DFT results

With GGA-PBEsol, we obtain for Au3VTe4 (P-43m) (remark: without LO-TO splitting) a highest zone-center phonon of 241 cm⁻¹.
With HSE12, we obtain for SnSi9 (Imm2) a volume of 21.2 Å³ per atom.